O₂Si≡Si• centre near the SiO2/Si(110) interface, 1.4 Å into the amorphous SiO2 from interface 1, total charge 0, reaction: Si• + H2 → Si-H + H
functional: LC-ωPBE
remark: one path at one site in one model; the same calculation in HSE06 missed its lab check
total-energy change from separated reactants to separated products: 0.62 eV

Si dangling bond back-bonded to two Si and one O near the interface of the HfO2/SiO2/Si(001) stack, 0.6 Å into the Si from interface 1, the upper (001) face of Si against SiO2, total charge 0, reaction: Si• + HF → Si-F + H
functional: HISS
remark: one path at one site in one model; not checked against measurements
total-energy change from separated reactants to separated products: -0.14 eV